compound & symmetry & case & method & remark & result \\
\hline
orthorhombic ZrSi$_{2}$ & Cmcm, orthorhombic & beryllium dopant on a zirconium site & DFT-r2SCAN & - & Bader charge of Be 1.53 e; magnetic moment of Be 0 μB; relaxation volume -2.8 Å³; shortest Be-Si distance 2.27 Å \\
monoclinic HfO2 & P21/c & Be on Hf's site, charge 0, atom: Be with 3 O at 1.54 to 1.62 Å and 1 Hf at 2.78 Å, part of the defect & DFT-r2SCAN & metastable, as the same atoms form a lower defect & Bader charge of Be (ground state) 1.73 e \\
NbN & P-6m2 & Be migration by the vacancy mechanism, on N's site, paired with a vacancy of N & DFT-r2SCAN & - & Bader charge of Be (at the transition state) 0.75 e; magnetic moment of Be (at the transition state) 0 μB; relaxation volume (at the transition state) 7.3 Å³; shortest Be-Nb distance (at the transition state) 2.21 Å \\
alpha-BeO & - & boron dopant on a beryllium site paired with a boron dopant on a beryllium site, defect charge of 0 & DFT-r2SCAN & - & Bader charge of Be (mean over 2 atoms 2.7 Å from the defect's centre) 1.72 e; Bader charge of Be (one atom 2.8 Å from the defect's centre) 1.72 e; Bader charge of Be (one atom 2.9 Å from the defect's centre) 1.72 e; Bader charge of Be (one atom 3.0 Å from the defect's centre) 1.72 e; Bader charge of Be (one atom 3.3 Å from the defect's centre) 1.72 e; Bader charge of O (one atom 3.6 Å from the defect's centre) -1.68 e \\